Computed values

At the DFT (r2SCAN) level, MnB$_{4}$ (space group Pnnm, orthorhombic) shows an absorption of a small sphere in water (400 to 700 nm) of 7.9 μm²/μm³ and an absorption of a small sphere in water (700 to 1350 nm) of 4.1 μm²/μm³.
According to r2SCAN+rVV10 shifted to the HSE06 gap, CdF$_{2}$·2H$_{2}$O (space group C2/m, monoclinic) has a refractive index at long wavelengths of 1.49, an electronic permittivity of 2.23, a refractive index at 589 nm of 1.50, a birefringence at long wavelengths of 0.057, a birefringence at 589 nm of 0.057 and a Abbe number of 78.